Calculated properties

ordered Hf0.5Zr0.5NbO4 [P-4m2] was studied in DFT-PBEsol (remark: doubtful), where its electronic DOS in a window of about ±0.4 eV centered on the Fermi energy equals 0.512 states/eV per atom. Ba4BiAsSb2O12 [I4/mmm] was studied in DFT-PBEsol, where its electronic DOS in a window of about ±0.4 eV centered on the Fermi energy equals 0.075 states/eV per atom. W2TiVO8 [Pmmm] (applied [010]–[001] shear of +5.4%) was studied in DFT (r2SCAN), where its electronic DOS in a window of about ±0.4 eV centered on the Fermi energy equals 0.623 states/eV per atom and its energy difference ΔE with respect to the unstrained lattice equals 9.453 meV per atom. Within DFT-PBEsol, BaSb2 [Pa-3] is found to have an electronic DOS in a window of about ±0.4 eV centered on the Fermi energy of 1.229 states/eV per atom and an energy per atom referenced to the P21/m structure of 557.7 meV per atom. LaIr3GeSi [P-6m2] was studied in RPBE, where its electronic DOS in a window of about ±0.4 eV centered on the Fermi energy equals 0.285 states/eV per atom. Ta2Nb5P7 [C2/m] was studied in DFT-PBEsol, where its electronic DOS in a window of about ±0.4 eV centered on the Fermi energy equals 0.598 states/eV per atom. Hf4AuAgAl6 [C2/m] (biaxial ε_∥ = +2%, (001) plane) was studied in DFT-PBE (remark: doubtful: the average over energy may be far from the value at the Fermi level itself, and can even change the other way), where its electronic DOS in a window of about ±0.4 eV centered on the Fermi energy equals 0.654 states/eV per atom. Within DFT (LDA), TiTa2Co9 [P4/mmm] (at 10 GPa) is found to have an electronic DOS in a window of about ±0.4 eV centered on the Fermi energy of 1.086 states/eV per atom. Within DFT-PBE, Fe3TlTe3 [P63/m] is found to have an electronic DOS in a window of about ±0.4 eV centered on the Fermi energy of 0.655 states/eV per atom, a degree of spin polarisation around E_F of 37.18 % and a maximum local spin moment of 2.162 μB. Within rev-vdW-DF2, Mo3ReS8 [Pmm2] (-0.8% biaxial strain in the (010) plane) is found to have an electronic DOS in a window of about ±0.4 eV centered on the Fermi energy of 0.246 states/eV per atom, an energy difference ΔE with respect to the unstrained lattice of 1.736 meV per atom and an average in-plane stress (tensile positive) of -1.851 GPa. ScTaSbP [P-6m2] was studied in LAK, where its electronic DOS in a window of about ±0.4 eV centered on the Fermi energy equals 0.402 states/eV per atom. BaPbRu2O6 [I-42m] was studied in LAK, where its electronic DOS in a window of about ±0.4 eV centered on the Fermi energy equals 0.280 states/eV per atom, its degree of spin polarisation around E_F equals -71.97 % and its maximum local spin moment equals 1.403 μB. Within PBE+D3, AlGaNAs [Pc] (remark: doubtful: the average over energy may be far from the value at the Fermi level itself, and can even change the other way) is found to have an electronic DOS in a window of about ±0.4 eV centered on the Fermi energy of 0.099 states/eV per atom. Within PBE+D3(BJ), HfReS2Se2 [P3m1] (on the lattice of MoReS2Se2) is found to have an electronic DOS in a window of about ±0.4 eV centered on the Fermi energy of 0.737 states/eV per atom. HfB12 [Fm-3m] was studied in DFT-PBEsol, where its electronic DOS in a window of about ±0.4 eV centered on the Fermi energy equals 0.097 states/eV per atom. Hf5NbN6 [P-3m1] (+1% (0001) biaxial strain, out-of-plane dimension fixed) was studied in DFT-PBEsol, where its electronic DOS in a window of about ±0.4 eV centered on the Fermi energy equals 0.325 states/eV per atom. Within DFT-PBE, Au3Al2GaS6 [Cm] (remark: doubtful) is found to have an electronic DOS in a window of about ±0.4 eV centered on the Fermi energy of 0.293 states/eV per atom. Within DFT (LDA), HfZrAs4 [Pmn21] (-1.5% biaxial strain in the (100) plane) is found to have an electronic DOS in a window of about ±0.4 eV centered on the Fermi energy of 0.173 states/eV per atom, an energy difference ΔE with respect to the unstrained lattice of 6.730 meV per atom and an average in-plane stress (tensile positive) of -3.837 GPa. Within DFT (r2SCAN), Fe [I4/mmm] (biaxial ε_∥ = +0.8%, (001) plane) is found to have an electronic DOS in a window of about ±0.4 eV centered on the Fermi energy of 1.105 states/eV per atom, a maximum local spin moment of 2.453 μB, an energy difference ΔE with respect to the unstrained lattice of 1.266 meV per atom and an average in-plane stress (tensile positive) of 2.249 GPa. Experiment gives unstrained Fe (fcc, Fm-3m) an ordered moment of 0.7 μB (for Fe, metastable fcc phase). Re4S5Se3 [Pm] was studied in PBE+D3(BJ), where its electronic DOS in a window of about ±0.4 eV centered on the Fermi energy equals 0.300 states/eV per atom. Within DFT (LDA), PbSi2Ge3 [C222] is found to have an electronic DOS in a window of about ±0.4 eV centered on the Fermi energy of 0.094 states/eV per atom. Within DFT-PBEsol, PdSe2 [Pa-3] is found to have an electronic DOS in a window of about ±0.4 eV centered on the Fermi energy of 0.561 states/eV per atom. Sn4SSeTe6 [Pm] (on the lattice of Mo4SSeTe6) was studied in rev-vdW-DF2 (remark: doubtful: the cells may differ in a second way, such as a distortion that only some of them made, so their differences needn't come from the stated change), where its electronic DOS in a window of about ±0.4 eV centered on the Fermi energy equals 0.573 states/eV per atom. Within DFT (LDA), rock-salt CdTe (remark: doubtful) is found to have an electronic DOS in a window of about ±0.4 eV centered on the Fermi energy of 0.389 states/eV per atom.